Computed values

Task: estimate the DFT-r2SCAN result for an O atom (bonded to 4 Zn; 2.91 Å from the defect) at interstitial H (charge -1; as H on metal; nearest metals In at 1.8 Å, Zn at 2.2 Å, Zn at 2.5 Å, In at 2.7 Å and In at 3.0 Å) in amorphous oxide of In and Zn in the atomic ratio 2:1 (remark: such values missed their lab check; a learned potential made the glass; usually not the lowest form at this charge; includes a lasting rearrangement of the glass).
Answer: quadrupole coupling C_Q of ¹⁷O -1.64 MHz and field-gradient asymmetry η 0.89

Task: estimate the DFT-r2SCAN result for an O atom (bonded to 1 In, 2 Ga and 1 Zn; 2.84 Å from the defect) at an O vacancy holding one H (charge -1; as H on metal; the missing O was bonded to 1 In, 1 Ga and 1 Zn; nearest metals In at 1.6 Å, Zn at 1.9 Å, Ga at 2.1 Å, Ga at 3.1 Å and Ga at 3.3 Å) in amorphous In-Ga-Zn oxide (In:Ga:Zn = 1:2:1) (remark: such values missed their lab check; a learned potential made the glass; it may ionize in a larger cell; metals trap two of the electrons, and in HSE06 such forms are almost never as stable as charge +1; includes a lasting rearrangement of the glass).
Answer: quadrupole coupling C_Q of ¹⁷O 2.33 MHz and field-gradient asymmetry η 0.75

Task: estimate the DFT-r2SCAN result for an O atom (bonded to 2 In, 1 Ga and 1 Zn; to 1 In, 1 Ga and 1 Zn without the defect; 3.93 Å from the defect) at an O vacancy with one H 2.3 Å away (charge -1; as H on metal; the missing O was bonded to 2 In and 2 Ga; the metals nearest to the vacant site are In at 1.8 Å, Ga at 2.2 Å, In at 2.4 Å, Ga at 2.4 Å and In at 2.8 Å) in amorphous phase of In-Ga-Zn-O with 3:2:1 cation stoichiometry (remark: such values missed their lab check; a learned potential made the glass; metals trap two of the electrons, and in HSE06 such forms are almost never as stable as charge +1).
Answer: quadrupole coupling C_Q of ¹⁷O -2.45 MHz and field-gradient asymmetry η 0.59

Task: estimate the HSE06 on r2SCAN geometries result for an O atom (bonded to 2 In and 1 Ga; 3.27 Å from the defect) at interstitial H (charge -1; as a hydroxyl; nearest metals In at 2.6 Å, In at 2.6 Å, In at 2.6 Å, Ga at 2.8 Å and In at 2.9 Å) in amorphous oxide of In and Ga in the atomic ratio 2:1 (remark: such values missed their lab check; a learned potential made the glass; it may ionize in a larger cell; metals trap two of the electrons, and in HSE06 such forms are almost never as stable as charge +1).
Answer: quadrupole coupling C_Q of ¹⁷O 5.63 MHz

Task: estimate the HSE06 on r2SCAN geometries result for an O atom (bonded to 4 In; 2.53 Å from the defect) at interstitial H (charge -1; as a hydroxyl; nearest metals In at 2.5 Å, In at 2.6 Å, In at 2.7 Å, In at 2.8 Å and In at 2.9 Å) in amorphous In2O3 (remark: such values missed their lab check; a learned potential made the glass; it may ionize in a larger cell; metals trap two of the electrons, and in HSE06 such forms are almost never as stable as charge +1; includes a lasting rearrangement of the glass; the sign means little, as η is near 1).
Answer: quadrupole coupling C_Q of ¹⁷O -2.55 MHz

Task: estimate the DFT-r2SCAN result for an O atom (of a hydroxyl; neighbours Ga at 1.96 Å (which has 5 O), Zn at 2.11 Å (5 O); H at 0.981 Å; 0.98 Å from the defect) at interstitial H (charge -1; as a hydroxyl; nearest metals Ga at 2.5 Å, Zn at 2.7 Å, Ga at 2.8 Å, Zn at 2.9 Å and In at 2.9 Å) in amorphous phase of In-Ga-Zn-O with 1:3:6 cation stoichiometry (remark: such values missed their lab check; a learned potential made the glass; metals trap two of the electrons, and in HSE06 such forms are almost never as stable as charge +1; includes a lasting rearrangement of the glass).
Answer: quadrupole coupling C_Q of ¹⁷O -4.82 MHz and field-gradient asymmetry η 0.64

Task: estimate the HSE06 on r2SCAN geometries result for an O atom (bonded to 1 Ga and 2 Zn at 1.83 to 1.96 Å) in amorphous Ga-Zn oxide (Ga:Zn = 1:5) (defect-free, quenched sample 4) (remark: such values missed their lab check; a learned potential made the glass).
Answer: quadrupole coupling C_Q of ¹⁷O 4.95 MHz

Q: What does DFT-r2SCAN give for an O atom (bonded to 1 Ga and 2 Zn at 1.83 to 1.96 Å) (the higher in coupling of 2 such) in amorphous phase of In-Ga-Zn-O with 1:1:4 cation stoichiometry (no defects, quench #5) (remark: such values missed their lab check; a learned potential made the glass)?
A: The quadrupole coupling C_Q of ¹⁷O is 5.15 MHz and the field-gradient asymmetry η is 0.41.

Q: What does HSE06 on r2SCAN geometries give for an O atom (neighbours Ga at 1.83 Å (which has 4 O), Ga at 1.93 Å (5 O), Ga at 1.97 Å (4 O); 3.03 Å from the defect) at an O vacancy (charge 0; the missing O was bonded to 3 Ga; nearest metals Ga at 1.4 Å, Ga at 1.7 Å, Ga at 2.3 Å, Ga at 3.3 Å and Ga at 3.4 Å) in Ga2O3 in the amorphous state (remark: such values missed their lab check; a learned potential made the glass; includes a lasting rearrangement of the glass)?
A: The quadrupole coupling C_Q of ¹⁷O is 5.83 MHz and the field-gradient asymmetry η is 0.32.

Q: What does DFT-r2SCAN give for an O atom (bonded to 1 Ga and 3 Zn at 1.85 to 2.23 Å) in amorphous oxide of Ga and Zn in the atomic ratio 1:2 (no defects, quench #4) (remark: such values missed their lab check; a learned potential made the glass)?
A: The quadrupole coupling C_Q of ¹⁷O is -1.94 MHz and the field-gradient asymmetry η is 0.41.

Q: What does HSE06 on r2SCAN geometries give for an O atom (bonded to 1 Ga and 2 Zn at 1.82 to 1.94 Å) in amorphous oxide of Ga and Zn in the atomic ratio 1:1 (no defects, quench #3) (remark: such values missed their lab check; a learned potential made the glass)?
A: The quadrupole coupling C_Q of ¹⁷O is 4.58 MHz.

Q: What does HSE06 on r2SCAN geometries give for an O atom (bonded to 3 Ga; 3.36 Å from the defect) at interstitial H (charge -1; as a hydroxyl; nearest metals Ga at 2.4 Å, Ga at 2.5 Å, Ga at 2.8 Å, Ga at 3.0 Å and Ga at 3.2 Å) in amorphous oxide of Ga and Zn in the atomic ratio 5:1 (remark: such values missed their lab check; a learned potential made the glass; metals trap two of the electrons; includes a lasting rearrangement of the glass)?
A: The quadrupole coupling C_Q of ¹⁷O is 5.83 MHz.

Q: What does DFT-r2SCAN give for an O atom (bonded to 2 In and 1 Ga at 1.84 to 2.18 Å) in amorphous In-Ga-Zn oxide (In:Ga:Zn = 3:1:1) (defect-free, quenched sample 6) (remark: such values missed their lab check; a learned potential made the glass)?
A: The quadrupole coupling C_Q of ¹⁷O is 3.77 MHz and the field-gradient asymmetry η is 0.81.

Task: estimate the HSE06 on r2SCAN geometries result for an O atom (bonded to 1 In, 1 Ga and 1 Zn at 1.86 to 2.10 Å) in amorphous phase of In-Ga-Zn-O with 2:3:1 cation stoichiometry (no defects, quench #8) (remark: such values missed their lab check; a learned potential made the glass).
Answer: quadrupole coupling C_Q of ¹⁷O 4.80 MHz

Task: estimate the DFT-r2SCAN result for an O atom (bonded to 1 In and 3 Zn; 3.10 Å from the defect) at interstitial H (charge -1; as H on metal; nearest metals Zn at 1.6 Å, In at 2.0 Å, Zn at 2.4 Å, Zn at 2.6 Å and Zn at 3.2 Å) in amorphous In-Ga-Zn oxide (In:Ga:Zn = 5:1:6) (remark: such values missed their lab check; a learned potential made the glass; usually not the lowest form at this charge; includes a lasting rearrangement of the glass).
Answer: quadrupole coupling C_Q of ¹⁷O -4.50 MHz and field-gradient asymmetry η 0.66

Q: What does HSE06 on r2SCAN geometries give for an O atom (bonded to 3 Ga at 1.93 to 1.99 Å) in amorphous oxide of In and Ga in the atomic ratio 1:5 (no defects, quench #8) (remark: such values missed their lab check; a learned potential made the glass)?
A: The quadrupole coupling C_Q of ¹⁷O is 4.32 MHz.

Task: estimate the HSE06 on r2SCAN geometries result for an O atom (bonded to 1 In and 2 Ga; 2.00 Å from the defect) at an O vacancy (charge +2; the missing O was bonded to 3 Ga; nearest metals Ga at 1.7 Å, Ga at 2.3 Å, Ga at 2.3 Å, Ga at 3.4 Å and Ga at 3.6 Å) in amorphous In-Ga-Zn oxide (In:Ga:Zn = 1:4:1) (remark: such values missed their lab check; a learned potential made the glass).
Answer: quadrupole coupling C_Q of ¹⁷O 6.63 MHz

Task: estimate the DFT-r2SCAN result for an O atom (bonded to 2 In and 2 Zn; 2.81 Å from the defect) at an O vacancy holding two H (charge 0; as two H on metals; the missing O was bonded to 3 In and 1 Zn; nearest metals In at 1.7 Å, Zn at 2.3 Å, In at 2.4 Å, In at 2.7 Å and In at 3.6 Å) in amorphous oxide of In and Zn in the atomic ratio 1:3 (remark: such values missed their lab check; a learned potential made the glass).
Answer: quadrupole coupling C_Q of ¹⁷O -2.27 MHz and field-gradient asymmetry η 0.49

Q: What does HSE06 on r2SCAN geometries give for an O atom (bonded to 1 In and 2 Ga; 2.49 Å from the defect) at interstitial H (charge -1; as H on metal; nearest metals In at 1.8 Å, Ga at 1.9 Å, Ga at 2.6 Å, In at 2.7 Å and Ga at 3.2 Å) in amorphous In-Ga oxide (In:Ga = 1:2) (remark: such values missed their lab check; a learned potential made the glass; usually not the lowest form at this charge)?
A: The quadrupole coupling C_Q of ¹⁷O is 4.39 MHz.

Q: What does DFT-r2SCAN give for an O atom (bonded to 1 In, 1 Ga and 1 Zn; 2.68 Å from the defect) at interstitial H (charge +1; as a hydroxyl; nearest metals Ga at 2.2 Å, Zn at 2.4 Å, Zn at 2.4 Å, Zn at 2.5 Å and In at 2.7 Å) in a-InGaZnO4 model prepared by cooling at 3 K/ps (remark: such values missed their lab check; a learned potential made the glass)?
A: The quadrupole coupling C_Q of ¹⁷O is 4.70 MHz and the field-gradient asymmetry η is 0.61.

Task: estimate the DFT-r2SCAN result for an O atom (bonded to 1 In and 3 Zn; 2.72 Å from the defect) at an O vacancy holding one H (charge -1; as H on metal; the missing O was bonded to 1 In and 3 Zn; nearest metals Zn at 1.7 Å, In at 1.8 Å, Zn at 2.2 Å, Zn at 2.5 Å and Zn at 3.5 Å) in amorphous In-Ga-Zn oxide (In:Ga:Zn = 1:1:2) (remark: such values missed their lab check; a learned potential made the glass; it may ionize in a larger cell; metals trap two of the electrons, and in HSE06 such forms are almost never as stable as charge +1).
Answer: quadrupole coupling C_Q of ¹⁷O -1.62 MHz and field-gradient asymmetry η 0.57

Task: estimate the HSE06 on r2SCAN geometries result for an O atom (bonded to 3 In and 1 Ga; to 2 In and 2 Ga without the defect; 3.52 Å from the defect) at an O vacancy (charge +2; the missing O was bonded to 2 In and 2 Ga; nearest metals Ga at 2.3 Å, In at 2.3 Å, Ga at 2.4 Å, In at 2.6 Å and Ga at 3.4 Å) in amorphous oxide of In and Ga in the atomic ratio 3:1 (remark: such values missed their lab check; a learned potential made the glass; includes a lasting rearrangement of the glass; the sign means little, as η is near 1).
Answer: quadrupole coupling C_Q of ¹⁷O -2.71 MHz

Q: What does DFT-r2SCAN give for an O atom (bonded to 4 In and 1 Zn; to 3 In and 1 Zn without the defect; 3.10 Å from the defect) at an O vacancy holding two H (charge +2; as one H on metal and a hydroxyl; the missing O was bonded to 4 In; nearest metals In at 2.1 Å, In at 2.3 Å, In at 2.3 Å, In at 2.6 Å and Ga at 3.5 Å) in amorphous phase of In-Ga-Zn-O with 3:1:2 cation stoichiometry (remark: such values missed their lab check; a learned potential made the glass)?
A: The quadrupole coupling C_Q of ¹⁷O is 1.98 MHz and the field-gradient asymmetry η is 0.64.

Task: estimate the HSE06 on r2SCAN geometries result for an O atom (bonded to 1 In and 2 Zn at 1.91 to 2.11 Å) in amorphous phase of In-Ga-Zn-O with 2:1:3 cation stoichiometry (no defects, quench #7) (remark: such values missed their lab check; a learned potential made the glass).
Answer: quadrupole coupling C_Q of ¹⁷O 4.94 MHz

Task: estimate the LAK on r2SCAN geometries result for an O atom (bonded to 1 In and 2 Zn; 2.53 Å from the defect) at an O vacancy with two H 4.1 and 4.2 Å away (charge 0; as two H on metals; the missing O was bonded to 4 In; the metals nearest to the vacant site are In at 2.3 Å, In at 2.6 Å, In at 2.6 Å, In at 2.8 Å and Zn at 3.0 Å) in amorphous In-Zn oxide (In:Zn = 1:2) (remark: such values missed their lab check; a learned potential made the glass).
Answer: quadrupole coupling C_Q of ¹⁷O 3.87 MHz

Q: What does DFT-r2SCAN give for an O atom (bonded to 3 In and 1 Zn; 2.89 Å from the defect) at interstitial H (charge +1; as a hydroxyl; nearest metals Zn at 2.5 Å, Zn at 2.5 Å, In at 2.7 Å, In at 2.7 Å and In at 2.8 Å) in amorphous oxide of In and Zn in the atomic ratio 5:1 (remark: such values missed their lab check; a learned potential made the glass)?
A: The quadrupole coupling C_Q of ¹⁷O is -1.58 MHz and the field-gradient asymmetry η is 0.60.